Calculated properties

| Formula | Symmetry | System | Theory | Formation energy E_f [eV] |
|---|---|---|---|---|
| Pd₂Pt₅Nb | I4/mmm | neutral antisite platinum on the niobium sublattice, 32-atom simulation cell, with respect to the elemental phases | r2SCAN | 2.86 |
| sylvanite (AgAuTe₄) | - | neutral tellurium-site vacancy (4-fold site), 24-atom simulation cell, with respect to the elemental phases | PET-MAD-S 1.6 (machine-learned potential) | 1.12 |